Formula	Symmetry	System	Functional	Remark	Result
corundum (aluminum oxide)	-	Cd substituting for Al (Cd_Al), spin state with total moment 1 μB for defect charge 0 and 0 μB for defect charge -1	r2SCAN	this method missed its lab check	transition level above valence band (0/-1) 0.94 eV; transition level below conduction band (0/-1) 6.21 eV
zirconium nitride	Fm-3m, cubic	interstitial Cl (Cl_i), Cl on the N site with the host atom pushed off it, p(Cl2) = 1 bar, assuming no compound formation	r2SCAN	not checked against measurements; the small cell strains the interstitial, raising its energy	log10 of the solubility in Cl atoms per host atom (100 °C) -91.1; log10 of the solubility in Cl atoms per host atom (400 °C) -52.5; log10 of the solubility in Cl atoms per host atom (800 °C) -34.5
Ti(HI)(NH)I adsorbed on N/Ti-terminated TiN(100)	-	-	rev-vdW-DF2	-	net Bader charge on the adsorbate -0.35 e; work function change on adsorption (one adsorbate per 1.07 nm²) 0.72 eV; highest harmonic wavenumber of the adsorbate 3425 cm-1
F on O's site in amorphous In-Ga-Zn oxide (In:Ga:Zn = 5:1:6)	-	at an O site originally bonded to Ga at 1.82 Å, In at 2.15 Å, In at 2.16 Å	HSE06	a learned potential made the glass; not checked against measurements; one site in one model; may include the glass's own relaxation	transition level below conduction band (+1/-1) -1.40 eV
bare Ru(0001)	-	surface Ru atom (bonded to 9 Ru, and to O of the adsorbate; level with the adsorbate-free surface's top heavy atom) beside reacted WOCl4 (split into Cl3OW (on Ru) and Cl (on Ru)), coverage 0.99 per nm²	RPBE ΔSCF on r2SCAN+rVV10 geometries	its lab check passed, but had no case like this; other products may be lower	core-level Ru 3d5/2 binding energy (from the Fermi level, calibrated to one measured line) 279.92 eV; core-level Ru 3d5/2 binding-energy shift (relative to the substrate's own line) -0.07 eV
clean W(110)	-	Si atom (in C5H16NSi2; bonded to N and 2 C, and to 2 W of the surface) of reacted SiMe3(NHSiMe3) (split into C5H16NSi2 (on W) and CH3 (on W)), at a coverage of 0.88/nm²	PBEsol ΔSCF on r2SCAN+rVV10 geometries	not checked against measurements; other products may be lower	core-level Si 2p3/2 binding-energy shift (relative to Si bonded to N and 3 C in gaseous SiMe3(NHSiMe3), after adding the adsorbate-free surface's work function) -0.66 eV
a-InGaZnO (In:Ga:Zn = 1:3:6)	-	O atom (bonded to 1 Ga and 2 Zn; 3.78 Å from the defect) at interstitial H (charge -1; as a hydroxyl; nearest metals Zn at 2.4 Å, Ga at 2.4 Å, Zn at 2.6 Å, Ga at 2.9 Å and Zn at 3.2 Å)	HSE06 on r2SCAN geometries	such values missed their lab check; a learned potential made the glass; it may ionize in a larger cell; metals trap two of the electrons, and in HSE06 such forms are almost never as stable as charge +1	quadrupole coupling C_Q of ¹⁷O 6.18 MHz
SiF2 adsorbate on non-crystalline SiO2 with an areal density of 4.1 OH groups per nm²	-	associative (non-dissociative) adsorption at 0.69 nm⁻²	RPBE-D3//r2SCAN+rVV10	the same calculation in r2SCAN+rVV10 missed its lab check; one small patch, and a learned potential made the glass; the surface is metastable, as it has a lower form; at best metastable, as a reacted form is lower in r2SCAN+rVV10	adsorption energy (negative if bound) -0.56 eV
baddeleyite (zirconium dioxide)	-	Fe substituting for Zr (Fe_Zr), charge +2, spin 3, about C1 symmetry, nucleus: O with 3 Zr at 2.15 to 2.24 Å, 2.94 Å from the atom with the most spin	DD-PBE0 on HSE06 geometries	-	isotropic ¹⁷O hyperfine coupling a -7.50 MHz; axial ¹⁷O hyperfine coupling b (A∥ = a + 2b) -19.8 MHz; quadrupole coupling eQVzz/h of ¹⁷O -12.6 MHz; net spin on the atom (in its Voronoi cell) 0.762 electrons
reaction Mo(PhEt)* → Mo(cyclo[C(CHCH3)CHCHCHCHCH])* + H* on Mo(111)	-	PhEt: ethylbenzene	RPBE//rev-vdW-DF2	this method puts whole depositions too far uphill	reaction energy (each species adsorbed separately) -0.04 eV
Mo2N	I41/amd	interstitial Ag	PBEsol on r2SCAN geometries	not checked against measurements; the host's order may not be its lowest; the perfect host can distort, which makes this less sure; a lower, rearranged form of the interstitial may be missing	solution energy (against bulk Ag) 5.75 eV
Si(100) 2×1 with both atoms of every dimer bearing one Cl	-	etch step (*Ge)2(*SiCl)SiCl + Cl(g) → (*Ge)2SiCl2 + *SiCl• (Cl• breaking the Si-Si dimer bond; Ge in place of two of the site's Si neighbours), surface area of 1.18 nm² per cell	RPBE//r2SCAN+rVV10	r2SCAN+rVV10 missed its lab check on barriers; its electronic state is in doubt; other bonds change too; semilocal DFT tends to lower or remove radicals' barriers; the etchant has already bound at the start; the path was followed in a higher electronic state; the saddle covers only part of the step; the saddle may be that of another motion	reverse barrier 0.20 eV